1. SrAu$_4$Sb (strontium gold antimonide) [F$\bar{4}$3m, No. 216], neutral strontium vacancy, 24-atom simulation cell: r2SCAN average DOS within approximately ±0.4 eV of the Fermi level 0.366 states/eV per atom
2. Tl2PbI4 [C2/m]: SCAN+rVV10 (remark: doubtful) hole effective mass (harmonic mean over directions) 0.932 m0
3. Sc$_4$CNO$_2$ [I4/mmm, No. 139], (100) surface plane, 4.5-Å-thick slab: MS1 (remark: doubtful) average DOS within approximately ±0.2 eV of the Fermi level 0.396 states/eV per atom
4. Ag-Sn compound Ag$_3$Sn, film, in (100) orientation,, thickness ≈ 9 Å, indexed as {11-20} in the underlying hexagonal cell, Pd substituted for the outermost Ag: HSE06 (remark: doubtful) average DOS within approximately ±0.2 eV of the Fermi level 0.299 states/eV per atom